DFT results

We ran PBEsol ΔSCF on r²SCAN+rVV10 geometries on a surface Ir atom (bonded to 9 Ir, and to Cl of the adsorbate; level with the adsorbate-free surface's top heavy atom; one of 6 alike) beside the adsorbed product of the step SiH2Cl* → SiH2* + Cl* (earlier: SiH2Cl2 dissociates at its bond to Cl) on bare Ir(111) (coverage 0.98 per nm²) (remark: its lab check passed, but had no case like this; one H had left the Si atom beforehand, which the equation doesn't show; the product may have lower forms) and found that its Ir 4f7/2 BE (vs. EF, one-point calibration to experiment) is 60.46 eV and its Ir 4f7/2 BE shift from the substrate signal is -0.34 eV.